## thermal ALD of CoSi2 on Co/Si-terminated CoSi2(110) from Co(CO)3(NO), then SiH4, then H2, doses: 10 Pa for 2 s then 100 Pa for 10 s then 100 Pa for 10 s, with 5 s purges
a mean-field microkinetic model on r2SCAN+rVV10//rev-vdW-DF2 (worse than guessing on published processes) results
remark: this model missed its lab check; the model has no sink for the precursor's carbon, so any that stays limits growth; saturation is unsure, as dense layers rebuild the surface; no growth of CoSi2, with solid Si3N4 favoured; that may be false, as this functional puts deposition too far uphill; not yet steady
net growth per cycle of cobalt at a deposition temperature of 300 °C: 0.041 atoms/nm²
net growth per cycle of silicon at a deposition temperature of 300 °C: 0.081 atoms/nm²